PBEsol on HSE06 geometries gives a nitrogen substitutional on oxygen adjacent to a lanthanum monovacancy in hexagonal lanthanum oxide (charge +1, spin 1/2, on the O site with 4 La at a mean 2.39 Å, about C1 symmetry, nucleus: La with 7 O at 2.35 to 2.68 Å and 1 N at 3.24 Å, 3.24 Å from the atom with the most spin) (remark: the isotropic part lacks core polarization) an isotropic ¹³⁹La hyperfine coupling a of 1.28 MHz and an axial ¹³⁹La hyperfine coupling b (A∥ = a + 2b) of 1.42 MHz.